Compound & Case & Theory & Remark & Result \\
\hline
Re single atom on suspended monolayer h-BN with a single V_N defect & landing site when arriving from above & r2SCAN+rVV10 & this method missed its lab check & z coordinate relative to the sheet's mid-plane 1.63 angstrom \\
gaseous Nb(NH2)4 & name: tetraamidoniobium & PBE0-D3(BJ)//ωB97X-D3(BJ) & not checked against measurements; a ground state's spin is unsure; the ion is at best metastable & adiabatic electron affinity -0.43 eV; anion vertical electron detachment energy (VEDE) 0.69 eV \\